Task: estimate the HSE result for N on O's site in amorphous InGaZnO4 (cooled at 270 K/ps) (at an O site originally bonded to Zn at 1.87 Å, Zn at 1.98 Å, In at 2.08 Å, In at 2.22 Å) (remark: a learned potential made the glass; not checked against measurements, and a related check on crystals missed; a single hole may be bound too weakly; one site in one model; includes a lasting rearrangement of the glass).
Answer: defect correlation energy U_eff -0.60 eV